DFT results

Formula  Space group  Case  Functional  Remark  Result  experimental value
In4Sb3P  P-43m  -  PET-OMAD-S (machine-learned potential)  without LO-TO splitting  highest optical phonon frequency at Γ 277 1/cm  -
HfN  P63/mmc  +1.6% uniaxial strain parallel to [0001]  PBEsol  -  density of states N(E) averaged over approximately E_F ± 0.2 eV 0.288 states/eV per atom  -
AlCl3  C2/m  ε = +1% along [010], all other strain components zero  PBEsol+D3  -  energy relative to the unstrained structure 0.541 meV per atom; uniaxial stress (tension positive) 0.809 GPa  -
CoPd  Imma  -  PBE  -  mass density 10.31 g/cm^3; average distance from each atom to its closest neighbor 2.650 angstrom; length of lattice vector a 5.337 angstrom; b lattice parameter 7.536 angstrom; c 5.299 angstrom  -
In2GaAl2P5  Cm  ε_biax = -1% in the (010) plane  PET-OMat-S (machine-learned potential)  -  energy relative to the unstrained structure 2.008 meV per atom; avg. in-plane stress (+ = tension) -1.452 GPa  -
W2Mo5  C2/m  -1.5% uniaxial strain parallel to [001]  WC  -  average volume per atom 15.5 Å³/atom  -
Cu2Cd2N  P4/mmm  -  PET-OMat-S (machine-learned potential)  -  G_H 16.31 GPa; Young's modulus E in the Hill approximation 45.29 GPa; elastic stiffness c11 163.8 GPa; elastic stiffness c12 114.2 GPa; elastic stiffness c13 48.11 GPa; elastic stiffness c33 46.87 GPa  -
VMoTe4  -  freestanding sheet, at the lattice parameters of WMoTe4  r2SCAN  -  density of states N(E) averaged over approximately E_F ± 0.2 eV 0.588 states/eV per atom  -
B2 CoFe  -  -  LDA  -  magnetization M 2.13 μ_B/atom  saturation moment per atom 2.5 μB (ordered CsCl type, 298 K, atomically ordered, approximate value)
ε-Ti2N  P42/mnm  -1.5% uniaxial strain along [100]  LDA  -  theoretical bandgap energy 0.00 eV  -
TaNbSe5  Pmm2  -  PBE  -  average electron effective mass 1.07 m0  -
ScGaAl2N4  Cm  -  PBE  -  transverse elastic wave velocity in the polycrystal 4.520 km/s; Θ_D (elastic) 658.0 K  -
CuNi2TeO6  R3  -  MACE-MPA-0 (machine-learned potential)  -  lowest zone-centre optic mode frequency (negative when imaginary) 113.7 1/cm  -
gamma-Li3AsO4  Pnma  ε_biax = +1.5% in the (001) plane  PBE  -  average volume per atom 11.3 Å³/atom  -
Pt2NiAg2Cu7  Pmm2  -  LDA  -  average volume per atom 12.4 Å³/atom  -
CrNbS4  Cmmm  -  PBEsol  -  magnetization M 0.41 μ_B/atom  -
Sr2ScNbO6  Amm2  -  PBEsol  doubtful  direction-averaged hole mass m_h (harmonic mean) 1.450 m0  -
Ag2In  P63/mmc  -  PBEsol  -  formation energy -0.03 eV atom⁻¹  -
NaCuSe  P4/nmm  -1.2% uniaxial strain along [110]  HSE06  -  theoretical minimum direct band gap 1.262 eV  -
InAlAsSb  P3m1  -2% uniaxial strain along [11-20]  MACE-MPA-0 (machine-learned potential)  -  average volume per atom 29.2 Å³/atom  -
rock-salt NbC  Fm-3m  -  PBEsol  -  mass density 7.919 g/cm^3; average distance from each atom to its closest neighbor 2.224 angstrom; length of lattice vector a 4.448 angstrom; mean distance between the niobium site and the 6 closest atoms 2.224 angstrom  density 7.78 g/cm³ (B1 (rock salt)), a = 4.461 Å (γ, fcc (rock-salt))
MgZn2O3  Imm2  ε_biax = +2% in the (001) plane  PBE  -  length of lattice vector a 3.343 angstrom; b lattice parameter 9.995 angstrom; c 4.458 angstrom; mass density 4.527 g/cm^3; average distance from each atom to its closest neighbor 1.998 angstrom; minimum distance from Mg to its nearest neighbors 1.988 angstrom  -
ZrTa3Nb4N8  P3m1  ε_biax = +0.5% in the (0001) plane  r2SCAN  -  strain perpendicular to the (0001) plane -0.248 %  -
SrI2  Fm-3m  +3% biaxial strain in the (001) plane, other dimensions held  GLLB-SC  doubtful  average electron effective mass 0.53 m0  -